Calculated properties

According to WC, AlAgSTe (I2$_{1}$2$_{1}$2$_{1}$, no. 24) has an electron effective mass of 0.18 m_e.
At the PBEsol level, AgMg$_{2}$O$_{6}$Br (R3, no. 146) shows a reflectance at 589 nm of 26.78 %, an extinction coefficient at 589 nm of 1.016, a refractive index at 193 nm of 0.937 and an extinction coefficient at 193 nm of 1.549.